Relaxed structures from a DFT study of Hf on Si's site at the 90° Shockley partial in Si (Fd-3m)

They can include metastable forms and reference structures, such as a clean host or a free molecule. Learned potentials proposed many of the starting structures, and made any amorphous part.

The defect in the dipole's cell (HfSi575), relaxed in r2SCAN:
576
Lattice="18.8433 -18.9121 -0.0004 21.0148 18.9121 -0.0003 0 0 15.3992" pbc="T T T"
Si 16.446 -12.999 0.039
Si 23.082 -12.992 0.044
Si 18.663 -12.208 0.035
Si 25.254 -12.158 0.038
Si 11.927 -9.856 0.026
Si 7.477 -6.654 0.048
Si 9.708 -5.786 0.044
Si 30.717 3.355 0.039
Si 30.712 5.779 0.035
Si 32.942 6.653 0.039
Si 26.256 9.063 0
Si 28.496 9.859 0.029
Si 15.174 12.16 0.032
Si 21.755 12.213 0.035
Si 17.341 13.006 0.033
Si 23.97 13.001 0.045
Si 21.005 -16.152 0.095
Si 16.535 -15.36 0.076
Si 9.698 -3.37 0.065
Si 31.769 -2.861 0.117
Si 5.067 -2.746 0.104
Si 37.891 -0.397 0.15
Si 35.335 2.741 0.078
Si 8.647 2.899 0.127
Si 4.338 3.568 0.099
Si 17.238 15.36 0.078
Si 23.871 15.361 0.086
Si 19.415 16.164 0.086
Si 2.479 0.403 0.186
Si 35.601 0.376 0.166
Si 4.737 -0.391 0.257
Si 31.293 -0.574 0.444
Si 9.093 0.621 0.529
Si 11.362 0.63 1.423
Si 29.057 -0.614 1.474
Si 15.745 -0.395 1.694
Si 26.428 -3.591 1.826
Si 13.151 -3.473 1.823
Si 19.897 -3.545 1.835
Si 28.638 -2.897 1.808
Si 15.451 -2.741 1.821
Si 22.131 -2.739 1.833
Si 22.369 -0.386 1.794
Si 18.008 0.392 1.761
Si 24.605 0.418 1.769
Si 18.287 2.74 1.818
Si 24.955 2.761 1.842
Si 11.776 2.912 1.784
Si 20.521 3.549 1.834
Si 13.99 3.598 1.803
Si 14.053 5.937 1.843
Si 15.292 -9.842 1.925
Si 21.945 -9.847 1.919
Si 28.522 -9.797 1.869
Si 17.524 -9.057 1.916
Si 24.141 -9.04 1.911
Si 30.739 -6.784 1.866
Si 17.557 -6.694 1.877
Si 24.162 -6.697 1.874
Si 13.086 -5.854 1.877
Si 19.79 -5.904 1.872
Si 26.367 -5.928 1.855
Si 27.251 3.514 1.861
Si 20.632 5.908 1.869
Si 27.329 5.885 1.897
Si 16.26 6.7 1.866
Si 22.864 6.702 1.881
Si 9.687 6.799 1.862
Si 16.284 9.044 1.905
Si 22.9 9.065 1.916
Si 11.904 9.812 1.868
Si 18.478 9.855 1.913
Si 25.131 9.851 1.93
Si 17.683 -16.146 2.006
Si 19.883 -15.353 2.009
Si 13.087 -13.022 1.969
Si 19.781 -12.997 1.965
Si 15.314 -12.213 1.959
Si 21.98 -12.201 1.961
Si 10.815 -9.026 1.953
Si 10.829 -6.62 1.956
Si 32.918 -5.978 1.955
Si 6.321 -5.884 1.977
Si 32.857 -3.645 2.018
Si 6.248 -3.512 2.014
Si 34.986 -2.756 2.017
Si 8.469 -2.647 2.026
Si 31.95 2.655 2.005
Si 5.439 2.77 2.033
Si 34.172 3.517 1.997
Si 7.567 3.662 2.039
Si 7.508 5.993 1.968
Si 29.596 6.627 1.951
Si 29.611 9.033 1.953
Si 18.441 12.211 1.951
Si 25.109 12.221 1.963
Si 20.638 13.006 1.963
Si 20.531 15.363 2.005
Si 22.729 16.155 2.016
Si 1.389 -0.4 2.092
Si 38.98 0.403 2.072
Si 34.599 -0.412 2.16
Si 5.811 0.424 2.201
Si 32.314 0.314 2.327
Si 8.09 -0.309 2.388
Si 12.375 -0.303 3.419
Si 28.048 0.317 3.468
Si 25.751 -0.394 3.626
Si 14.668 0.407 3.594
Si 25.424 -2.738 3.741
Si 12.027 -2.645 3.74
Si 19.07 -0.4 3.704
Si 21.317 0.412 3.723
Si 14.996 2.751 3.721
Si 17.221 3.533 3.745
Si 10.773 3.759 3.735
Si 18.638 -9.842 3.846
Si 25.226 -9.824 3.84
Si 14.17 -9.048 3.846
Si 20.853 -9.049 3.839
Si 27.423 -9.049 3.797
Si 14.199 -6.667 3.807
Si 20.885 -6.691 3.801
Si 27.427 -6.729 3.781
Si 29.645 -6.048 3.781
Si 16.453 -5.902 3.797
Si 23.1 -5.887 3.795
Si 29.652 -3.743 3.751
Si 16.553 -3.54 3.754
Si 23.203 -3.531 3.76
Si 18.814 -2.752 3.758
Si 28.396 2.663 3.756
Si 21.602 2.762 3.762
Si 23.862 3.557 3.772
Si 17.327 5.887 3.782
Si 23.968 5.918 3.806
Si 10.78 6.064 3.775
Si 12.998 6.743 3.774
Si 19.54 6.697 3.796
Si 26.22 6.692 3.823
Si 13.002 9.064 3.795
Si 19.574 9.056 3.831
Si 15.2 9.836 3.832
Si 21.788 9.851 3.845
Si 21.005 -16.151 3.941
Si 16.552 -15.35 3.927
Si 16.454 -12.99 3.889
Si 23.082 -12.991 3.892
Si 18.67 -12.203 3.885
Si 25.255 -12.157 3.887
Si 11.931 -9.848 3.877
Si 7.477 -6.651 3.897
Si 9.708 -5.785 3.893
Si 9.697 -3.369 3.915
Si 35.355 2.758 3.935
Si 30.728 3.383 3.899
Si 4.338 3.569 3.946
Si 30.718 5.799 3.888
Si 32.95 6.664 3.891
Si 26.254 9.069 3.855
Si 28.496 9.862 3.877
Si 15.17 12.171 3.874
Si 21.758 12.212 3.88
Si 17.344 13.003 3.883
Si 23.972 13.001 3.892
Si 17.243 15.356 3.932
Si 23.874 15.361 3.931
Si 19.42 16.163 3.939
Si 31.782 -2.885 3.961
Si 5.07 -2.746 3.95
Si 37.936 -0.392 4.019
Si 2.482 0.404 4.016
Si 8.647 2.899 3.977
Si 4.739 -0.39 4.095
Si 35.671 0.401 4.064
Si 31.338 -0.605 4.347
Si 9.09 0.621 4.38
Si 29.088 -0.612 5.311
Si 11.359 0.629 5.273
Si 15.739 -0.395 5.548
Si 22.426 -0.385 5.628
Si 18 0.395 5.619
Si 24.695 0.406 5.582
Si 11.775 2.911 5.634
Si 28.522 -9.795 5.719
Si 30.741 -6.78 5.716
Si 17.562 -6.69 5.727
Si 24.169 -6.691 5.723
Si 13.086 -5.852 5.727
Si 19.796 -5.899 5.722
Si 26.375 -5.92 5.703
Si 26.442 -3.582 5.67
Si 13.15 -3.472 5.673
Si 19.906 -3.54 5.686
Si 28.656 -2.891 5.655
Si 15.45 -2.74 5.672
Si 22.144 -2.734 5.682
Si 18.283 2.743 5.671
Si 24.976 2.754 5.685
Si 27.276 3.49 5.689
Si 13.989 3.599 5.654
Si 20.518 3.552 5.688
Si 14.052 5.938 5.695
Si 20.629 5.911 5.721
Si 27.34 5.871 5.737
Si 16.262 6.692 5.709
Si 22.861 6.705 5.734
Si 9.686 6.8 5.712
Si 16.29 9.031 5.741
Si 11.905 9.814 5.719
Si 13.094 -13.013 5.821
Si 19.789 -12.99 5.815
Si 15.321 -12.207 5.81
Si 21.986 -12.196 5.811
Si 15.297 -9.836 5.775
Si 21.95 -9.842 5.768
Si 17.529 -9.053 5.766
Si 10.817 -9.021 5.803
Si 24.146 -9.035 5.76
Si 10.829 -6.617 5.807
Si 32.923 -5.981 5.807
Si 6.319 -5.882 5.827
Si 7.507 5.994 5.818
Si 29.598 6.64 5.8
Si 29.611 9.042 5.803
Si 22.898 9.068 5.768
Si 18.482 9.849 5.76
Si 25.129 9.855 5.783
Si 18.451 12.203 5.796
Si 25.107 12.225 5.815
Si 20.647 13.001 5.809
Si 20.545 15.357 5.85
Si 17.699 -16.138 5.858
Si 19.895 -15.346 5.859
Si 32.865 -3.646 5.873
Si 6.246 -3.51 5.865
Si 34.996 -2.757 5.869
Si 8.467 -2.646 5.876
Si 1.429 -0.397 5.936
Si 39.046 0.416 5.916
Si 31.964 2.665 5.856
Si 5.436 2.77 5.883
Si 34.187 3.526 5.851
Si 7.565 3.662 5.889
Si 22.739 16.154 5.862
Si 34.626 -0.41 6.029
Si 5.801 0.423 6.051
Si 8.082 -0.309 6.237
Si 32.337 0.327 6.208
Si 12.371 -0.303 7.27
Si 28.09 0.343 7.311
Si 14.663 0.407 7.445
Si 19.089 -0.4 7.545
Si 25.787 -0.391 7.484
Si 27.427 -9.043 7.647
Si 27.434 -6.721 7.631
Si 29.653 -6.038 7.633
Si 16.456 -5.899 7.646
Si 23.107 -5.882 7.644
Si 29.672 -3.727 7.602
Si 16.555 -3.537 7.603
Si 23.217 -3.525 7.61
Si 18.817 -2.75 7.605
Si 25.445 -2.734 7.592
Si 12.025 -2.645 7.59
Si 21.349 0.409 7.556
Si 28.416 2.684 7.609
Si 14.995 2.75 7.571
Si 21.61 2.76 7.607
Si 17.217 3.539 7.598
Si 23.872 3.548 7.614
Si 10.771 3.759 7.585
Si 17.324 5.895 7.636
Si 10.779 6.064 7.625
Si 12.996 6.746 7.626
Si 19.538 6.7 7.649
Si 13 9.069 7.648
Si 16.463 -12.982 7.74
Si 23.084 -12.989 7.743
Si 18.677 -12.197 7.735
Si 25.257 -12.155 7.737
Si 11.934 -9.841 7.727
Si 18.643 -9.837 7.696
Si 25.23 -9.82 7.69
Si 14.173 -9.043 7.696
Si 20.858 -9.045 7.689
Si 14.201 -6.663 7.657
Si 20.891 -6.686 7.651
Si 7.475 -6.65 7.747
Si 9.707 -5.785 7.744
Si 30.745 3.409 7.743
Si 30.724 5.817 7.734
Si 23.972 5.912 7.652
Si 26.225 6.68 7.666
Si 32.958 6.674 7.742
Si 19.572 9.058 7.684
Si 26.256 9.062 7.701
Si 15.21 9.807 7.668
Si 21.786 9.854 7.697
Si 28.494 9.865 7.727
Si 15.194 12.13 7.698
Si 21.756 12.213 7.734
Si 17.356 12.991 7.726
Si 23.97 13.003 7.745
Si 21.006 -16.149 7.795
Si 16.565 -15.341 7.778
Si 9.696 -3.369 7.765
Si 31.806 -2.881 7.823
Si 5.069 -2.745 7.803
Si 38.001 -0.391 7.842
Si 35.373 2.764 7.785
Si 8.645 2.899 7.827
Si 4.339 3.57 7.798
Si 17.266 15.343 7.771
Si 23.872 15.362 7.786
Si 19.438 16.159 7.78
Si 2.481 0.405 7.881
Si 35.771 0.415 7.877
Si 4.738 -0.39 7.954
Si 9.086 0.621 8.23
Si 31.423 -0.592 8.263
Si 11.356 0.629 9.123
Si 29.089 -0.616 9.177
Si 15.743 -0.395 9.392
Si 24.705 0.404 9.434
Si 26.447 -3.58 9.53
Si 13.15 -3.472 9.523
Si 19.907 -3.539 9.533
Si 28.672 -2.898 9.522
Si 15.45 -2.74 9.52
Si 22.145 -2.732 9.529
Si 22.431 -0.384 9.476
Si 18.006 0.395 9.458
Si 18.285 2.743 9.518
Si 24.978 2.753 9.534
Si 11.774 2.911 9.484
Si 27.276 3.488 9.54
Si 13.988 3.598 9.503
Si 20.521 3.551 9.533
Si 14.052 5.936 9.544
Si 15.301 -9.83 9.625
Si 21.951 -9.841 9.619
Si 28.522 -9.795 9.569
Si 17.532 -9.049 9.616
Si 24.148 -9.032 9.611
Si 30.743 -6.767 9.573
Si 17.564 -6.687 9.576
Si 24.172 -6.688 9.574
Si 32.954 -6.05 9.626
Si 13.087 -5.852 9.577
Si 19.798 -5.897 9.571
Si 26.382 -5.919 9.554
Si 20.631 5.91 9.569
Si 27.34 5.87 9.587
Si 29.596 6.642 9.648
Si 16.259 6.701 9.566
Si 22.863 6.703 9.58
Si 9.686 6.801 9.562
Si 16.284 9.044 9.604
Si 22.899 9.066 9.617
Si 11.9 9.823 9.575
Si 18.48 9.852 9.614
Si 25.13 9.852 9.629
Si 17.694 -16.142 9.714
Si 19.891 -15.348 9.713
Si 13.107 -13 9.671
Si 19.787 -12.992 9.668
Si 15.33 -12.198 9.66
Si 21.985 -12.196 9.662
Si 10.816 -9.021 9.654
Si 10.829 -6.617 9.657
Si 6.319 -5.883 9.679
Si 32.919 -3.744 9.664
Si 6.245 -3.511 9.717
Si 35.019 -2.777 9.7
Si 8.466 -2.646 9.727
Si 31.992 2.688 9.676
Si 5.437 2.771 9.734
Si 34.204 3.546 9.7
Si 7.566 3.663 9.74
Si 7.508 5.995 9.669
Si 29.61 9.044 9.652
Si 18.446 12.205 9.654
Si 25.107 12.222 9.664
Si 20.642 13.004 9.664
Si 20.538 15.36 9.708
Si 22.734 16.155 9.718
Si 1.412 -0.396 9.803
Si 34.765 -0.415 9.81
Si 39.019 0.409 9.793
Si 5.803 0.423 9.905
Si 32.586 0.4 10.006
Si 8.084 -0.309 10.09
Si 12.373 -0.303 11.118
Si 28.052 0.329 11.245
Si 25.767 -0.417 11.346
Si 14.667 0.407 11.292
Si 12.026 -2.645 11.44
Si 19.082 -0.4 11.389
Si 21.336 0.41 11.396
Si 14.996 2.75 11.419
Si 17.22 3.537 11.445
Si 10.772 3.759 11.435
Si 18.639 -9.843 11.546
Si 25.233 -9.815 11.541
Si 14.17 -9.047 11.546
Si 20.854 -9.049 11.539
Si 27.433 -9.036 11.497
Si 14.2 -6.666 11.507
Si 20.887 -6.691 11.5
Si 27.441 -6.71 11.485
Si 29.657 -6.003 11.493
Si 16.454 -5.901 11.496
Si 23.102 -5.888 11.495
Si 29.717 -3.677 11.486
Si 16.554 -3.538 11.451
Si 23.204 -3.531 11.459
Si 18.816 -2.751 11.453
Si 25.432 -2.754 11.45
Hf 30.721 -0.698 11.498
Si 28.411 2.682 11.461
Si 21.608 2.761 11.454
Si 23.869 3.551 11.46
Si 17.325 5.893 11.486
Si 23.97 5.914 11.5
Si 10.779 6.064 11.474
Si 12.998 6.742 11.473
Si 19.539 6.699 11.498
Si 26.224 6.683 11.514
Si 13.003 9.063 11.494
Si 19.573 9.058 11.535
Si 15.203 9.83 11.537
Si 21.787 9.852 11.546
Si 21.007 -16.149 11.647
Si 16.549 -15.354 11.631
Si 16.454 -12.993 11.592
Si 23.085 -12.987 11.593
Si 18.669 -12.203 11.587
Si 25.259 -12.151 11.587
Si 11.932 -9.847 11.577
Si 7.476 -6.652 11.598
Si 9.707 -5.785 11.594
Si 9.696 -3.369 11.616
Si 31.946 -2.962 11.599
Si 35.354 2.745 11.64
Si 30.744 3.396 11.582
Si 4.34 3.571 11.649
Si 30.718 5.808 11.576
Si 32.951 6.666 11.59
Si 26.255 9.063 11.55
Si 28.495 9.862 11.579
Si 15.177 12.161 11.584
Si 21.755 12.212 11.584
Si 17.348 12.999 11.584
Si 23.97 13.001 11.595
Si 17.247 15.35 11.636
Si 23.871 15.361 11.637
Si 19.422 16.162 11.64
Si 5.068 -2.746 11.654
Si 37.951 -0.392 11.73
Si 2.48 0.405 11.736
Si 8.646 2.899 11.677
Si 4.737 -0.39 11.806
Si 35.689 0.385 11.785
Si 9.089 0.62 12.081
Si 11.359 0.629 12.973
Si 15.744 -0.395 13.242
Si 28.914 -0.508 13.332
Si 22.407 -0.387 13.315
Si 18.006 0.394 13.308
Si 24.667 0.408 13.278
Si 11.775 2.911 13.333
Si 28.521 -9.796 13.419
Si 30.74 -6.78 13.419
Si 17.557 -6.696 13.426
Si 24.164 -6.695 13.425
Si 13.086 -5.853 13.427
Si 19.791 -5.904 13.42
Si 26.37 -5.927 13.408
Si 26.446 -3.592 13.378
Si 13.15 -3.473 13.372
Si 19.9 -3.544 13.382
Si 28.647 -2.841 13.39
Si 15.451 -2.741 13.37
Si 22.136 -2.737 13.379
Si 18.285 2.743 13.367
Si 24.97 2.754 13.381
Si 27.268 3.494 13.393
Si 13.99 3.597 13.353
Si 20.521 3.55 13.382
Si 14.053 5.936 13.393
Si 20.631 5.91 13.419
Si 27.337 5.872 13.434
Si 16.261 6.699 13.416
Si 22.863 6.703 13.43
Si 9.686 6.8 13.411
Si 11.902 9.814 13.415
Si 13.074 -13.046 13.518
Si 19.785 -12.995 13.517
Si 15.303 -12.225 13.509
Si 21.982 -12.199 13.512
Si 15.288 -9.85 13.475
Si 21.947 -9.846 13.469
Si 17.521 -9.061 13.465
Si 10.815 -9.025 13.503
Si 24.142 -9.038 13.461
Si 10.829 -6.62 13.506
Si 32.921 -5.988 13.517
Si 6.319 -5.883 13.529
Si 31.912 2.591 13.528
Si 34.14 3.483 13.545
Si 7.507 5.994 13.518
Si 29.599 6.628 13.5
Si 16.285 9.041 13.456
Si 29.611 9.034 13.503
Si 22.899 9.066 13.467
Si 18.479 9.853 13.465
Si 25.13 9.852 13.479
Si 18.443 12.207 13.506
Si 25.107 12.222 13.514
Si 20.641 13.003 13.515
Si 17.69 -16.145 13.563
Si 19.888 -15.35 13.563
Si 32.872 -3.662 13.6
Si 6.246 -3.511 13.567
Si 34.987 -2.744 13.56
Si 8.467 -2.647 13.577
Si 39.015 0.408 13.648
Si 5.437 2.77 13.584
Si 7.566 3.662 13.589
Si 20.535 15.359 13.558
Si 22.731 16.153 13.568
Si 1.409 -0.399 13.655
Si 34.468 -0.42 13.658
Si 32.068 0.19 13.663
Si 5.804 0.423 13.755
Si 8.085 -0.309 13.939
Si 12.376 -0.303 14.968
Si 14.67 0.406 15.142
Si 19.08 -0.402 15.24
Si 25.631 -0.396 15.235
Si 27.85 0.381 15.178
Si 27.422 -9.05 15.347
Si 27.426 -6.731 15.334
Si 29.642 -6.049 15.332
Si 16.452 -5.904 15.345
Si 23.093 -5.892 15.345
Si 29.652 -3.744 15.31
Si 16.552 -3.54 15.301
Si 23.196 -3.538 15.309
Si 18.814 -2.753 15.303
Si 25.415 -2.751 15.294
Si 12.027 -2.645 15.289
Si 21.334 0.409 15.25
Si 14.997 2.75 15.27
Si 28.361 2.694 15.336
Si 21.607 2.76 15.304
Si 17.221 3.537 15.296
Si 23.867 3.551 15.312
Si 10.773 3.76 15.284
Si 17.325 5.893 15.336
Si 10.78 6.065 15.324
Si 12.998 6.744 15.322
Si 19.539 6.699 15.348
Si 13.001 9.065 15.343
Si 18.634 -9.848 15.395
Si 25.225 -9.825 15.39
Si 14.166 -9.053 15.395
Si 20.849 -9.054 15.388
Si 14.197 -6.67 15.356
Si 20.88 -6.696 15.351
Si 23.97 5.914 15.35
Si 26.224 6.683 15.365
Si 19.572 9.058 15.385
Si 15.202 9.828 15.385
Si 21.787 9.852 15.396
